Simulation summary

Q: What does r²SCAN+rVV10 and r²SCAN give for CuAu-I ordered In<sub>0.5</sub>Ga<sub>0.5</sub>As?
A: The C<sub>11</sub> is 121 GPa, the C<sub>12</sub> is 26.7 GPa, the C<sub>13</sub> is 50.6 GPa, the C<sub>33</sub> is 101 GPa, the C<sub>44</sub> is 46.6 GPa and the C<sub>66</sub> is 24.1 GPa.